Sb2TeS5 (space group Cmcm); r2SCAN+rVV10; ρ 3.69 g/cm^3; decomposition energy ΔEd (compound minus competing phases) 120 meV per atom; cohesion energy 3.01 eV per atom